[r2SCAN+rVV10] orthorhombic Rb2EuI4 (rubidium europium iodide) (#55): me*[001] = 0.30 m₀, effective mass of electrons along the crystallographic a axis = 0.87 m₀, b-axis electron effective mass = 0.91 m₀
[r2SCAN] rhombohedral YAsO3 (#160): mn* parallel to the (001) plane = 0.91 m₀, me*[001] = 0.97 m₀
[r2SCAN+rVV10] C6H4BaN2O5 (P-1): electron effective mass at 4° from the a axis = 3.2 m₀, effective mass of electrons at an angle of 12° to [111] = 11 m₀
[r2SCAN+rVV10] monoclinic RbRuS2 (rubidium ruthenium sulfide) (#15): electron effective mass at 4° from the a axis = 1.4 m₀, b-axis electron effective mass = 5.1 m₀, electron effective mass at 4° from the normal to the ab plane = 6.4 m₀
[r2SCAN] monoclinic NaTi2O2(AsO4) (#15): electron effective mass at 7° from the normal to the ab plane = 2.7 m₀, electron effective mass at 7° from the a axis = 5.3 m₀, b-axis electron effective mass = 16 m₀
[r2SCAN] LiAcZr2N4 (Cmcm): effective mass of electrons along the crystallographic a axis = 0.23 m₀, b-axis electron effective mass = 0.47 m₀, me*[001] = 0.63 m₀
[r2SCAN+U+rVV10] triclinic CaMn(HAsO4)2·2H2O (#2): effective mass of electrons at an angle of 8° to [1−10] = 0.48 m₀, effective mass of electrons at an angle of 13° to [11−1] = 0.49 m₀, effective mass of electrons at an angle of 18° to [101] = 0.53 m₀
[r2SCAN] LiNp5S8 (P1): electron effective mass at 16° from the b axis = 2.3 m₀, effective mass of electrons at an angle of 16° to [10−1] = 4.2 m₀, effective mass of conduction electrons along a direction inclined 23° to the reciprocal lattice vector a* = 6.0 m₀
[r2SCAN+rVV10] trigonal CaPbMgCl6 (calcium lead magnesium chloride) (#163): mn* parallel to the (001) plane = 1.2 m₀, me*[001] = 1.3 m₀
[r2SCAN+U] orthorhombic RbLuNiO3 (rubidium lutetium nickel oxide) (#63): effective mass of electrons along the crystallographic a axis = 3.2 m₀, b-axis electron effective mass = 13 m₀, me*[001] = 21 m₀
[r2SCAN+U+rVV10] tetragonal K2MoBr6 (potassium molybdenum bromide) (#87): mn* parallel to the (001) plane = 2.9 m₀
[r2SCAN+rVV10] monoclinic PaSbSe4 (#12): b-axis electron effective mass = 2.4 m₀, me*[001] = 2.4 m₀, electron effective mass m* parallel to the reciprocal axis a* = 48 m₀